Computed values

[DFT (r2SCAN)] Nb3Co8Al intermetallic (P3m1): Bader volume averaged over Nb sites = 14.2 Å³, Bader volume averaged over Co sites = 12.6 Å³, Bader volume averaged over Al sites = 9.7 Å³